Simulation summary

We ran MACE-MPA-0 (machine-learned potential) on BiAu2In (space group Pm, no. 6) (external pressure of 4 GPa) (remark: doubtful: it relaxed to a cell whose proportions differ from the given one's by over 8%) and found that its wavenumber of the lowest-lying optical phonon at the Brillouin zone centre (negative if imaginary) is 33.14 1/cm.
When Al2Ga3N2As3 (space group I-4m2, no. 119) is calculated with DFT (PBEsol), the wavenumber of the lowest-lying optical phonon at the Brillouin zone centre (negative if imaginary) is 57.64 1/cm.
We ran r2SCAN meta-GGA on CuGdO2 (space group P63/mmc, no. 194) (-1% (0001) biaxial strain) and found that its wavenumber of the lowest-lying optical phonon at the Brillouin zone centre (negative if imaginary) is 29.01 1/cm.
When ZrCaN2 (space group R-3m, no. 166) (external pressure of 3 GPa) is calculated with r2SCAN meta-GGA, the wavenumber of the lowest-lying optical phonon at the Brillouin zone centre (negative if imaginary) is 143.7 1/cm, the average κL at 300 K is 15.92 W m-1 K-1, the basal-plane (⊥ c) lattice thermal conductivity at T = 300 K is 18.19 W m-1 K-1, the lattice thermal conductivity parallel to c (300 K) is 11.38 W m-1 K-1 and the average κL at 300 K (isotopically pure) is 16.44 W m-1 K-1.